| Crystal | Space group | System | Theory | Remark | Result |
|---|---|---|---|---|---|
| Sn2In2Pd3Co3 | Pmm2, No. 25 | - | DFT-PBEsol | - | V/N 16.9 Å^3/atom |
| Na2ClBr | R-3m, No. 166 | at the lattice parameters of Ag2ClBr | DFT (LDA) | - | average nearest-neighbor distance 2.710 angstrom; ⟨d_NN⟩ (Na site, 6-fold coordination) 2.736 angstrom |
| AuGa3 | Amm2 | +4.5% biaxial strain in the (001) plane | DFT-PBEsol | doubtful | strain energy 12.26 meV atom⁻¹ |
| Bi3AsO7 | P-1 | - | DFT (LDA) | - | theoretical bandgap 1.89 eV |
| ZrCoP2 | P4/nmm, No. 129 | - | SevenNet-0 (machine-learned potential) | without LO-TO splitting | highest phonon wavenumber at q = 0 (without LO–TO splitting) 373 cm-1 |
| SnSiO4 | P-421m, No. 113 | -0.75% (001) biaxial strain | rigid-ion Morse (force field) | - | V/N 10.0 Å^3/atom |
| ZnCdMgO3 | Cmc21, No. 36 | - | PET-OMat-S (machine-learned potential) | - | V/N 13.7 Å^3/atom |
| ZrO2 | Pca21 | +2% biaxial strain in the (100) plane | DFT-PBE | - | effective mass of electrons 1.73 m_0 |
| W3MoS8 | Pmm2 | - | PBE+D3(BJ) | - | formation energy per atom -0.96 eV atom⁻¹ |
| AlIn2AsSb2 | Imm2, No. 44 | -3% (001) biaxial strain | DFT (LDA) | doubtful | strain energy 13.51 meV atom⁻¹ |
| AlGa2In3P6 | Cm, No. 8 | +1.5% (001) biaxial strain | PET-OMAD-S (machine-learned potential) | - | strain energy 3.191 meV atom⁻¹; mean biaxial stress (tension positive) 1.494 GPa |
| β-Sn3N4 | P63/m | - | PET-OMat-S (machine-learned potential) | - | minimum optical phonon frequency ω_min at the Γ point (imaginary modes negative) -148.7 cm-1 |